Simulation summary

With r²SCAN, we obtain for (100) cleavage with B occupying interstitial sites on the fracture plane in molybdenum [Im-3m] (B coverage 2.52 atoms nm⁻² or 1 per 4 primitive 1×1 cells, no net cell charge, cleavage through a 1.58 Å interlayer gap, B on the relaxed free surface after separation) (remark: r2SCAN probably overstates the clean faces' magnetism) a workfunction (of the face with B) of 4.3 eV. Calculations on (0001) cleavage with Ca replacing Co atoms at the fracture plane in cobalt metal [P6_3/mmc] (Ca coverage 4.78 atoms nm⁻² or 1 per 4 primitive 1×1 cells, no net cell charge, cleavage through a 1.98 Å interlayer gap, Ca on the relaxed free surface after separation) with PBEsol yield a workfunction (of the face with Ca) of 2.2 eV. Calculations on a nickel disilicide(597) slab (CaF₂ structure, non-reconstructed, cut off-axis from (111), complete Si–Ni–Si sandwich atop each terrace, step-edge termination with the next-to-lowest PBEsol energy midway between the Si-rich and Ni-rich limits, fewest neighbors on Si (5), 1 more Si per edge repeat than bulk and terraces account for) with LDA on rescaled PBEsol geometries (remark: not checked against measurements) yield a workfunction of 4.8 eV. With r²SCAN, we obtain for a platinum monosilicide(001) slab [Pnma] (MnP-type structure, axes b < a < c, 17.9 Å slab, cut between atomic planes 0.98 Å apart, with Si outermost on both sides, reconstructed in a cell of 5.61 × 7.22 Å) (remark: in r2SCAN the structure is unstable, or nearly so, even before it's strained) a workfunction of 5.0 eV. Experimentally, PtSi (Pnma) has a work function of 5.4 eV (300 K). With r²SCAN, we obtain for a PdCu(110) slab [Pm-3m] (slab thickness 16.9 Å, 1×1 surface unit cell, geometry optimized, interplanar distance at the cut 2.11 Å, mixed Cu/Pd termination on both faces) a workfunction of 5.0 eV.